{"compound": "MgCrO3", "space_group": "Cmcm", "method": "PBEsol", "net magnetization [Bohr magnetons per atom]": 0.40}
{"compound": "W2Co2Ni3", "space_group": "Cmmm", "method": "PBEsol", "net magnetization [Bohr magnetons per atom]": 0.50}
{"compound": "EuMg5", "space_group": "P6/mmm", "method": "LDA+U", "net magnetization [Bohr magnetons per atom]": 1.21}
{"compound": "Mn2Cl2BrI", "space_group": "R3m", "system": "-0.5% uniaxial strain along [0001]", "method": "rev-vdW-DF2", "net magnetization [Bohr magnetons per atom]": 1.67}